Calculated properties

## Mg3Sc5MnSi6 in Amm2, no. 38, two solute atoms near each other
HSE06 results
density of states within about 0.4 eV of the Fermi energy: 0.294 states/eV per atom
DOS spin polarization near EF: 10.22 %
net μ_spin per cell: 7.669 μ_B
maximum local spin moment: 4.279 μ_B

## Heusler TiCu2Al, Zn_Ti, substitution level 1/8
SG4 results
density of states within about 0.4 eV of the Fermi energy: 0.421 states/eV per atom

## La2SbTe3 in P4/nmm, no. 129, P_Te (site 1 of 3), 8.33% P substitution
r2SCAN+D4 results
density of states within about 0.4 eV of the Fermi energy: 0.244 states/eV per atom

## NiGe (nickel germanide) in P4/nmm, no. 129, Cu_Ni, substitution level 1/16
r2SCAN results
density of states within about 0.4 eV of the Fermi energy: 0.357 states/eV per atom

## Y3MoC3 in Cmcm, no. 63
HSE06 results
density of states within about 0.4 eV of the Fermi energy: 0.352 states/eV per atom

## TaB (tantalum monoboride) in Cmcm, no. 63, Cl_B, 25% Cl substitution
r2SCAN results
density of states within about 0.4 eV of the Fermi energy: 0.337 states/eV per atom

## Ni2CuAl in I4/mmm, no. 139, Ge_Al, substitution level 1/8
N12 results
density of states within about 0.4 eV of the Fermi energy: 0.376 states/eV per atom

## Au4Cu in I4/mmm, no. 139
LDA results
remark: doubtful: the k-mesh, or the interpolation on it, may be too coarse
density of states within about 0.4 eV of the Fermi energy: 0.238 states/eV per atom

## IrIn2O6 in Pnnm, no. 58
r2SCAN+D3(BJ)-ATM results
density of states within about 0.4 eV of the Fermi energy: 0.529 states/eV per atom

## ZrPt2S2Te4 in P3m1, no. 156
LDA results
density of states within about 0.4 eV of the Fermi energy: 0.433 states/eV per atom

## Sc2Rh5GaB2 in P4/mbm, neutral Ga-on-Rh antisite (14-fold site), 40-atom cell
PBEsol results
density of states within about 0.4 eV of the Fermi energy: 0.327 states/eV per atom

## Zr6CN in P-31c, no. 163, Va_N (q = 0), supercell of 32 atoms
HSE12 results
density of states within about 0.4 eV of the Fermi energy: 0.571 states/eV per atom